Simulation summary

Compound; System; Functional; Remark; ⁶⁷Zn C_Q [MHz]
amorphous InGaZnO4 of low density (5.53 g/cm³); "Zn atom (bonded to 5 O; to 4 O without the defect; 2.90 Å from the defect) at interstitial H (charge +1; as a hydroxyl; nearest metals Zn at 2.3 Å, Ga at 2.4 Å, Zn at 2.8 Å, Zn at 2.9 Å and Zn at 3.1 Å)"; HSE06 on r2SCAN geometries; "such values missed their lab check; a learned potential made the glass"; 20.0